DFT results

When the decomposition of surface-bound CH$_3$NC(CH$_3$)NCH to surface-bound CH$_3$NC(CH$_3$)NC and hydrogen adatom on Ru(0001) is calculated with optB88-vdW//rev-vdW-DF2 (remark: the same calculation in rev-vdW-DF2 missed its lab check), the activation barrier from the adsorbed reactant is 0.63 eV.